Calculated properties

When interstitial Be in ZnBe3Se4 [P-43m, no. 215] is calculated with r2SCAN with HSE06 band edges, the transition level above valence band (-1/-2) is 3.08 eV and the transition level below conduction band (-1/-2) is 0.48 eV.

When a (001)-oriented surface of Zn5TeSe4 [I-4m2, no. 119] (terminated by a half layer of Zn, with Se, Zn, Se, Zn and Te beneath) is calculated with r2SCAN, the tensile surface stress averaged over directions is -0.2 N/m.

We ran r2SCAN+U on a neutral H monovacancy in NaFe3(SO4)2(OH)6 [C2, no. 5] (site 4c at 0.01 0.28 0.69, H-rich) and found that its formation energy is 2.69 eV.

When the (10-10) surface of SrRhTeO6 [P-31c] (ending in Te (out of RhTe) over half a plane of O, half a plane of O, Rh (out of RhTe) and Sr2O4) is calculated with r2SCAN, the moment within spheres of topmost atoms (Rh) is 0.53 μB.

We ran r2SCAN with HSE06 band edges on Ga on the As site in Ga2Al2As2O9 [Pbam, no. 55] (in the growth that favours it most) (remark: further charges may be stable) and found that its formation energy with Fermi level at valence band top (charge 0) is 1.60 eV, its formation energy with Fermi level at valence band top (charge -1) is 4.83 eV and its formation energy with Fermi level at valence band top (charge -2) is 8.97 eV.

We ran r2SCAN on a (001)-oriented surface of LaMnCuGe2 [I-4m2, no. 119] (La-terminated, with Ge beneath) and found that its work function is 2.31 eV.

We ran r2SCAN on a (001)-oriented surface of ScGe3 [Cmcm, no. 63] (ScGe3-terminated, with ScGe3 beneath) and found that its work function is 4.32 eV.

When a vanadium dopant on a Mg site in MgSe2O5 [Pbcn, no. 60] is calculated with HSE06, the transition level above valence band (+2/+1) is 0.39 eV, the transition level below conduction band (+2/+1) is 4.00 eV, the transition level above valence band (+1/0) is 2.65 eV, the transition level below conduction band (+1/0) is 1.74 eV, the transition level above valence band (0/-2) is 3.58 eV and the transition level below conduction band (0/-2) is 0.82 eV.

We ran DD-RSH-CAM on interstitial Ge in Mg2GeO4 [Pnma] and found that its transition level above valence band (+2/0) is 5.87 eV and its transition level below conduction band (+2/0) is 1.75 eV.

We ran HSE06 on W on Ta's site in LiTa3O8 [C2/c] (site 4e at 0 0.67 0.25) and found that its transition level above valence band (+1/0) is 3.60 eV, its transition level below conduction band (+1/0) is 1.38 eV, its transition level above valence band (0/-1) is 3.99 eV, its transition level below conduction band (0/-1) is 0.99 eV, its transition level above valence band (-1/-2) is 4.63 eV and its transition level below conduction band (-1/-2) is 0.36 eV.

We ran r2SCAN with HSE06 band edges on an O monovacancy in Te2O5 [P21, no. 4] (site 2a at 0.17 0.58 0.79, in equilibrium with the phases into which the crystal would decompose) (remark: further charges may be stable) and found that its formation energy with Fermi level at valence band top (charge +2) is -0.89 eV, its formation energy with Fermi level at valence band top (charge +1) is 0.57 eV, its formation energy with Fermi level at valence band top (charge 0) is 1.75 eV, its formation energy with Fermi level at valence band top (charge -1) is 4.16 eV and its formation energy with Fermi level at valence band top (charge -2) is 7.31 eV.

We ran r2SCAN+rVV10 on the (10-2) surface of K2SnCl6 [P21/c] (ending in Cl over KCl, from the bulk band edges) and found that its electron affinity is 4.17 eV.

When a (111)-oriented surface of Y2Ru4IrB4 [Fmmm, no. 69] (Ru-terminated, with Y beneath and, on the other side, Y-terminated, with B beneath) is calculated with r2SCAN, the mean surface energy is 2.31 J/m² and the mean tensile surface stress averaged over directions is 1.0 N/m.

We ran HSE06 on a Si dopant on a N site in cubic Mg3N2 (site 8a at 0 0 0) (remark: further charges may be stable) and found that its transition level above valence band (+3/0) is 1.66 eV, its transition level below conduction band (+3/0) is 1.10 eV, its transition level above valence band (0/-1) is 2.03 eV and its transition level below conduction band (0/-1) is 0.72 eV.

When the Si-Zn pair (Si_In–Zn_In) in bixbyite In2O3 is calculated with HSE06, the net spin moment (charge +1) is 1 μB and the net spin moment (charge 0) is 0 μB.

When a Eu dopant on a Cd site in stannite Cu2CdSiTe4 [I-42m, no. 121] (in the growth that favours it most) is calculated with r2SCAN+rVV10 with HSE06 band edges, the formation energy with Fermi level in mid gap is 1.26 eV.

We ran r2SCAN on a chemically disordered alloy of HfRh1−xCox (x = 0.267) [Pm-3m, no. 221] and found that its mixing energy is 1.1 meV/atom, its interaction parameter is 0.012 eV per shared site, its net spin moment is 0.22 μB/atom, its density is 13.21 g/cm³ and its volume above Vegard's law is 0.5 %.

We ran r2SCAN+rVV10 on a (100)-oriented surface of LaYb3S6 [P21/m, no. 11] (S-terminated, with YbS beneath) and found that its outer atoms move out from slab middle (S) is 0.10 Å.

When an Al dopant on a Zn site in stannite Cu2ZnSiTe4 is calculated with r2SCAN+rVV10 with HSE06 band edges (remark: further charges may be stable), the transition level above valence band (+1/0) is 1.01 eV and the transition level below conduction band (+1/0) is 0.02 eV.

When a neutral Si vacancy in Ir3Si5 [P21/c] (site 4e at 0.35 0.56 0.51, Si-rich) is calculated with r2SCAN, the formation energy is 2.63 eV.

We ran r2SCAN+rVV10 on the (210) surface of Ba2Sr2Bi2O [I4/mmm] (ending in Ba2Sr2Bi2O over Ba2Sr2Bi2O, from the bulk band edges) and found that its electron affinity is 2.48 eV.

When a (01-1)-oriented surface of C7H7NO5U [P-1, no. 2] (terminated by H (out of CH), with H, C, a half layer of C, H, C, O, C (out of CH) and HN beneath) is calculated with r2SCAN+rVV10, the tensile surface stress averaged over directions is 0.1 N/m.

When a (01-12)-oriented surface of SrZn(CO3)2 [R-3, no. 148] (terminated by a half layer of O, with C, O, a half layer of O and SrZn beneath, from the bulk band edges) is calculated with r2SCAN, the electron affinity is 2.43 eV.

When a (001)-oriented surface of KPO3NH3 [P21/c, no. 14] (K-terminated, with O beneath) is calculated with r2SCAN, the outer atoms move out from slab middle (K) is -0.25 Å.